formula & symmetry & method & avg. NN distance at the Ga site (5 neighbors) [Å] \\
\hline
Sn2GeGa & Cm & GGA-PBEsol & 2.831 \\